Task: estimate the r2SCAN on HSE06 geometries result for N on O's site next to a vacancy of Al in θ-Al2O3 in C2/m (charge +1, spin 1/2, on the Al site with 4 O at a mean 1.77 Å and the O site with 3 Al at a mean 1.83 Å, about C1 symmetry, nucleus: Al with 6 O at 1.85 to 2.00 Å, part of the defect, 2.73 Å from the atom with the most spin).
Answer: quadrupole coupling constant CQ(²⁷Al) 6.05 MHz and net unpaired spin inside the atomic Voronoi polyhedron 0.000 electrons

Q: What does DD-PBE0 on HSE06 geometries give for B on Al's site next to Sc on Al's site in wurtzite AlN in P63mc (charge +1, spin 1/2, about Cs symmetry, nucleus: Al with 4 N at 1.88 to 1.90 Å, 4.61 Å from the atom with the most spin, mean of 2 alike)?
A: The quadrupole coupling constant CQ(²⁷Al) is -1.59 MHz and the net unpaired spin inside the atomic Voronoi polyhedron is 0.004 electrons.